ωB97M-V with measured sublimation enthalpies and rev-vdW-DF2's formation energy of the solid predicts that the reaction MoF5(g) + 17/12 Si3H8(g) → MoSi2(s) + 1/4 SiF4(g) + 2 SiF2(g) + 17/3 H2(g) (remark: this method missed its lab check) has a ΔH_rxn(298 K) of -6.53 eV.